Computed values

[HSE] ScIn2N3 (space group P3m1), (11-20)-oriented surface, 5.2 Å thick film: calculated smallest direct gap = 1.627 eV
[GW (G0W0 from r2SCAN)] GaAlSb2 (space group Pmn21), (100) surface, 4.3 Å film: calculated smallest direct gap = 2.731 eV
[HSE12] TlAsS2 (space group P-1): calculated smallest direct gap = 2.135 eV [lab value: TlAsS2 (lorandite, P21/c): band gap = 1.8 eV]
[HSE] Al5PSb4 (space group I-4), (1 0 0)-oriented surface, 19.0 Å thick film: calculated smallest direct gap = 0.923 eV
[HISS+SOC] AuCuGa2O4 (space group P-6m2), (11-20)-oriented surface, 6.0 Å thick film: calculated smallest direct gap = 1.984 eV
[LAK] LiBaP (space group P-6m2): calculated smallest direct gap = 1.277 eV
[HSE] RuNbO4 (space group P-421m), (100) surface, 9.6 Å film (remark: doubtful): calculated smallest direct gap = 0.568 eV
[GGA-PBEsol] Al2O3 (space group C2/c), (110) surface, 9.3 Å film: calculated smallest direct gap = 3.723 eV [lab value: bulk Al2O3 (α, R-3c): band gap = 8.7 eV (single crystal)]